Simulation summary

- trigonal ordered InAs0.5Sb0.5 (space group P3m1, No. 156): PET-MAD-S 1.6 (machine-learned potential) lowest zone-center optical phonon frequency (negative if imaginary) 36.39 1/cm
- monoclinic Ge11Sn (space group Cm, No. 8): PET-OMAD-S (machine-learned potential) (remark: without LO-TO splitting) maximum zone-center phonon frequency (no LO-TO splitting) 278 1/cm